When an isolated Ge⁰–Tl⁰ atom pair (head-on approach along the lowest potential curve found, at the stated c.m. energy) is calculated with scalar-relativistic MP2 (remark: not checked against measurements), the r$_{min}$(E = 300 eV) is 0.932 Å.
We ran scalar-relativistic CCSD(T) on an isolated He⁰–Ne⁰ atom pair (head-on approach along the lowest potential curve found, at the stated c.m. energy) (remark: the same calculation in r2SCAN missed its lab check on noble gases' repulsion below 80 eV) and found that its r$_{min}$(E = 1 eV) is 1.545 Å, its r$_{min}$(E = 3 eV) is 1.294 Å, its r$_{min}$(E = 10 eV) is 1.010 Å, its r$_{min}$(E = 30 eV) is 0.720 Å, its r$_{min}$(E = 100 eV) is 0.414 Å and its r$_{min}$(E = 300 eV) is 0.2607 Å.
When an isolated N⁰–Cl⁰ atom pair (head-on approach along the lowest potential curve found, at the stated c.m. energy) is calculated with scalar-relativistic MP2 (remark: not checked against measurements), the r$_{min}$(E = 1 eV) is 1.245 Å, the r$_{min}$(E = 3 eV) is 1.190 Å, the r$_{min}$(E = 10 eV) is 1.077 Å, the r$_{min}$(E = 30 eV) is 0.930 Å, the r$_{min}$(E = 100 eV) is 0.736 Å and the r$_{min}$(E = 300 eV) is 0.520 Å.
When an isolated N⁰–Cr⁰ atom pair (head-on approach along the lowest potential curve found, at the stated c.m. energy) is calculated with scalar-relativistic MP2 (remark: not checked against measurements), the r$_{min}$(E = 1 eV) is 1.193 Å, the r$_{min}$(E = 3 eV) is 1.150 Å, the r$_{min}$(E = 10 eV) is 1.048 Å, the r$_{min}$(E = 30 eV) is 0.899 Å, the r$_{min}$(E = 100 eV) is 0.712 Å and the r$_{min}$(E = 300 eV) is 0.540 Å.
When an isolated Br⁰–Hf⁰ atom pair (head-on approach along the lowest potential curve found, at the stated c.m. energy) is calculated with scalar-relativistic Hartree-Fock (remark: not checked against measurements; lacks spin-orbit coupling, which matters here), the r$_{min}$(E = 1 eV) is 1.943 Å, the r$_{min}$(E = 3 eV) is 1.867 Å, the r$_{min}$(E = 10 eV) is 1.699 Å, the r$_{min}$(E = 30 eV) is 1.470 Å and the r$_{min}$(E = 100 eV) is 1.173 Å.
When an isolated Ni⁰–Ba⁰ atom pair (head-on approach along the lowest potential curve found, at the stated c.m. energy) is calculated with scalar-relativistic PBE0 (remark: not checked against measurements), the r$_{min}$(E = 1000 eV) is 0.635 Å and the r$_{min}$(E = 3000 eV) is 0.4554 Å.
When an isolated O⁰–Cu⁰ atom pair (head-on approach along the lowest potential curve found, at the stated c.m. energy) is calculated with scalar-relativistic PBE0 (remark: not checked against measurements), the r$_{min}$(E = 1 eV) is 1.322 Å, the r$_{min}$(E = 3 eV) is 1.263 Å, the r$_{min}$(E = 10 eV) is 1.140 Å, the r$_{min}$(E = 30 eV) is 0.972 Å, the r$_{min}$(E = 100 eV) is 0.751 Å and the r$_{min}$(E = 300 eV) is 0.559 Å.
We ran scalar-relativistic PBE0 on an isolated As⁰–Cd⁰ atom pair (head-on approach along the lowest potential curve found, at the stated c.m. energy) (remark: not checked against measurements) and found that its r$_{min}$(E = 1 eV) is 2.122 Å, its r$_{min}$(E = 3 eV) is 1.911 Å, its r$_{min}$(E = 10 eV) is 1.653 Å, its r$_{min}$(E = 30 eV) is 1.397 Å, its r$_{min}$(E = 100 eV) is 1.124 Å and its r$_{min}$(E = 300 eV) is 0.893 Å.